According to PBE0-D3(BJ)//ωB97X-D3(BJ), the reactant-complex minimum on the gas-phase potential energy surface for the protolysis HfI4 + HN(CH3)2 → Hf(N(CH3)2)I3 + HI (singlet) (remark: not checked against measurements) has an enthalpy minus the summed enthalpies of the isolated reactants, all at 298 K of -97.6 kJ/mol.
At the RPBE//rev-vdW-DF2 level, the reaction SiHCl3* → SiHCl2* + Cl* on Si-terminated PtSi(011) (axes b < a < c) precovered with 3.8 CH2CHCH2 per nm² (1.58 nm² cell) (remark: the barrier may be too high, as the path starts above the reactants' lowest state; the layer rearranges into a higher form than its reference, and a lower one may exist; DFT didn't follow the whole path; the clean surface's value is doubtful) shows a ΔE_TS relative to the clean surface (gas-phase reference for both) of 1.62 eV.
At the HISS level, B_Ge at a Ge dangling-bond site backed by three Ge atoms near the Ge(001)/HfO2 interface (0.6 Å into the Ge from interface 2, the lower (001) face of Ge against HfO2) (remark: one site in one model; shallow levels aren't counted) shows a thermodynamically stable charge state with the Fermi level at the Ge valence band maximum of 0.00 e and a q(E_F = E_C), Ge of -1 e.
At the harmonic transition-state theory on r2SCAN+rVV10//rev-vdW-DF2 level, SiH3CH3* dissociation into SiH2CH3* and H* on Si-terminated TaSi2(10-12) with 7.9 preadsorbed Br atoms per nm² (1.53 nm² cell) (remark: the same calculation in rev-vdW-DF2 missed its lab check on clean surfaces' barriers; the surface itself rearranges; an adsorbed state may be short-lived; the layer has a lower arrangement that the search missed; the layer rearranges into a higher form than its reference, and a lower one may exist; may include a further rebuilding of the surface; only an estimate, as no saddle converged) shows a log10 k_f(200 °C) in s⁻¹ of -1.2, a log10 k_f(300 °C) in s⁻¹ of 1.0 and a log10 k_f(400 °C) in s⁻¹ of 2.5.
According to rev-vdW-DF2, Ir(C2H4)Cp adsorbed on Ir(211) precovered with 4.4 CO per nm² (1.82 nm² cell) has a shortest Ir(adsorbate)–Ir(surface) bond length of 2.60 angstrom, a closest C(ads)–Ir(surf) contact of 2.07 angstrom, a d_max(Ir-C) within the adsorbate of 2.17 angstrom and a longest intra-adsorbate C-C bond length of 1.52 angstrom.
At the LAK on r2SCAN geometries level, an In atom (bonded to 6 O; 3.85 Å from the defect) at an O vacancy with one H 3.0 Å away (charge -1; as H on metal; the missing O was bonded to 1 In and 2 Zn; the metals nearest to the vacant site are In at 1.5 Å, Zn at 1.7 Å, Zn at 2.6 Å, Ga at 3.1 Å and Zn at 3.1 Å) in amorphous In-Ga-Zn oxide (In:Ga:Zn = 1:1:4) (remark: such values missed their lab check, which had only other elements; a learned potential made the glass; metals trap two of the electrons, and in HSE06 such forms are almost never as stable as charge +1) shows a ¹¹⁵In nuclear quadrupole coupling constant (C_Q) of 234 MHz.
According to optB86b-vdW on r2SCAN geometries, Cr diffusion by exchange with a vacancy in Nb2N in P-31m (on Nb's site, paired with a vacancy of Nb) (remark: the same calculation in r2SCAN missed its lab check) has an activation energy of diffusion at a fixed vacancy concentration of 2.67 eV.
At the r²SCAN level, wurtzite AlN containing 8.33 at.% yttrium relative to total cations ((0001) film at -1% biaxial strain, one quasi-random Al44Y4N48 cell, uniform polarization reversal through the layered hexagonal structure) (remark: the same calculation in r2SCAN+rVV10 missed its lab check; real films switch at far lower fields) shows an intrinsic coercive field from the maximum slope of the switching path, forward of 39.5 MV/cm and a theoretical intrinsic coercivity from the steepest slope of the polarization-reversal path, backward of 39.5 MV/cm.
According to HSE06 on r2SCAN geometries, Ge-doped BAs (F-43m, 6.25% of B sites substituted, 2.3×10²¹ cm⁻³) (periodic array of neutral dopants, at the undoped r2SCAN lattice, no spin-orbit coupling) (remark: this method missed its lab check) has a m*_opt (electrons) of 0.386 mₑ and an unscreened plasma frequency of 2.86 eV.
According to r2SCAN with semicore states, an O atom (bonded to 3 In and 1 Zn at 2.08 to 2.27 Å) in amorphous oxide with a metal composition of In:Ga:Zn = 4:1:1 (defect-free, quenched sample 5) (remark: such values missed their lab check; a learned potential made the glass) has a ¹⁷O QCC (C_Q) of -2.17 MHz.
At the r2SCAN with HSE06 band edges level, a W_Si center in zircon-type HfSiO4 (in the growth that favours it most, with chemical potentials relative to the elements of -0.04 eV for W and -3.03 eV for Si) (remark: an unsure finite-size correction; not checked against measurements) shows a formation energy at the VBM for charge state -4 of 27.10 eV.
At the harmonic transition-state theory on rev-vdW-DF2 level, the elementary step Ni(CH2CHCH2)2* → Ni(CH2CHCH2)* + CH2CHCH2* on NiSi(111) (Ni/Si termination) precovered with 5.2 I per nm² (1.16 nm² cell) (remark: this method missed its lab check on clean surfaces' barriers; the layer rearranges into a higher form than its reference, and a lower one may exist; the saddle has no imaginary mode on a rigid slab; the surface itself rearranges; may be too fast, as any rise to the separated fragments isn't counted) shows a log10 k_f(200 °C) in s⁻¹ of 10.0, a log10 k_f(300 °C) in s⁻¹ of 10.5 and a log10 k_f(400 °C) in s⁻¹ of 10.9.
According to HSE06, a F_O center in m-ZrO2 (on the O site with 3 Zr neighbours at a mean 2.09 Å, net spin 0 μB at charge +1 and 1 μB at charge 0) (remark: such values missed their lab check) has a Franck–Condon energy E_FC in final charge state +1, from the ground-state geometry of initial charge state 0 of 0.84 eV, a Huang–Rhys S of the final charge state +1 after a vertical transition at the geometry of charge state 0 of 16, an energy of the effective phonon mode at charge +1, 1D configuration coordinate for the +1/0 transition of 43 meV and an energy of the effective phonon mode at charge 0, 1D configuration coordinate for the +1/0 transition of 37 meV.
According to DD-PBE0 on HSE06 geometries, F on C's site next to vanadium (V, which isn't a vacancy) on Si's site in 4H-SiC in P63mc (4H polytype, charge +1, spin 3/2, on the hexagonal site of C and the quasi-cubic site of Si, about C1 symmetry, nucleus: Si with 4 C at 1.85 to 1.89 Å, 3.08 Å from the atom with the most spin) (remark: this charge is never the stable one; a state with opposed spins is lower; the ground state is unsure) has a Voronoi spin population of the atom of 0.021 electrons.
According to G0W0@ωB97X-D3(BJ)//ωB97X-D3(BJ), gaseous Sn(allyl)Cl3 (name: (allyl)trichlorotin) (remark: not checked against measurements) has a binding energy of occupied level 8, counted from the highest, with levels of like energy grouped of 15.6 eV, a binding energy of occupied level 9, counted from the highest, with levels of like energy grouped of 16.8 eV, a binding energy of occupied level 10, counted from the highest, with levels of like energy grouped of 17.0 eV, a binding energy of occupied level 11, counted from the highest, with levels of like energy grouped of 19.4 eV, a binding energy of occupied level 12, counted from the highest, with levels of like energy grouped of 22.8 eV and a binding energy of occupied level 13, counted from the highest, with levels of like energy grouped of 24.8 eV.
According to HISS, O-site C with added H close to the a-Al2O3/a-InGaZnO4 interface (0.1 Å into the amorphous InGaZnO4 from interface 2) (remark: one site in one model; its depth differs with its charge; not checked against measurements) has a H binding energy at fixed charge state q = 0 (free-atom reference, positive = bound) of 2.77 eV, a H binding energy at fixed charge state q = -1 (free-atom reference, positive = bound) of 4.05 eV and an energy gain on capture of a free H atom (positive if bound), Fermi level at the a-InGaZnO4 conduction band minimum of 3.30 eV.